When Y3AlN [Pm-3m] is calculated with DFT (LDA), the wavenumber of the lowest-lying optical phonon at the Brillouin zone centre (negative if imaginary) is 140.4 cm^-1.
When hexagonal Ti3N [P6322, No. 182] is calculated with DFT-r2SCAN, the wavenumber of the lowest-lying optical phonon at the Brillouin zone centre (negative if imaginary) is 138.0 cm^-1.
We ran DFT-PBEsol on tetragonal MgYNO [P4/mmm, No. 123] and found that its wavenumber of the lowest-lying optical phonon at the Brillouin zone centre (negative if imaginary) is -58.53 cm^-1.
We ran DFT (LDA) on kesterite Ag2ZnSiSe4 and found that its wavenumber of the lowest-lying optical phonon at the Brillouin zone centre (negative if imaginary) is 23.51 cm^-1.
We ran DFT-PBEsol on orthorhombic ScBiOS2 [Ima2, No. 46] and found that its wavenumber of the lowest-lying optical phonon at the Brillouin zone centre (negative if imaginary) is -63.88 cm^-1, its mean electronic dielectric constant ε_∞ is 11.62 and its polarization-averaged long-wavelength refractive index is 3.409.
When cubic Ba2GaNbO6 [Fm-3m, No. 225] (+3% biaxial strain in the (111) plane) is calculated with r2SCAN+D3(BJ)-ATM, the wavenumber of the lowest-lying optical phonon at the Brillouin zone centre (negative if imaginary) is 114.4 cm^-1, the mean electronic dielectric constant ε_∞ is 4.752, the polarization-averaged long-wavelength refractive index is 2.180 and the signed birefringence (n_ε − n_ω) is -0.025.
We ran PET-OMAD-S (machine-learned potential) on orthorhombic Pb3CdTe4 [Pmmm, No. 47] (+2% biaxial strain in the (001) plane, other dimensions held) and found that its wavenumber of the lowest-lying optical phonon at the Brillouin zone centre (negative if imaginary) is -45.13 cm^-1.
When trigonal Ag2BiGaO4 [P-3m1, No. 164] is calculated with MACE-MPA-0 (machine-learned potential), the wavenumber of the lowest-lying optical phonon at the Brillouin zone centre (negative if imaginary) is 28.80 cm^-1.
When orthorhombic IrAg5 [Cmmm, No. 65] is calculated with DFT-PBEsol, the wavenumber of the lowest-lying optical phonon at the Brillouin zone centre (negative if imaginary) is 99.17 cm^-1.
When orthorhombic HfTi2V6Mn3 [Immm, No. 71] is calculated with PET-OMat-S (machine-learned potential), the wavenumber of the lowest-lying optical phonon at the Brillouin zone centre (negative if imaginary) is 120.9 cm^-1.
When InTaO4 [Cmmm] (on the lattice of GaTaO4) is calculated with DFT (LDA), the wavenumber of the lowest-lying optical phonon at the Brillouin zone centre (negative if imaginary) is -155.9 cm^-1.
We ran PET-OMat-S+D3(BJ) (machine-learned potential) on rhombohedral Mg2CdHg4S7 [R3m, No. 160] and found that its wavenumber of the lowest-lying optical phonon at the Brillouin zone centre (negative if imaginary) is 16.80 cm^-1.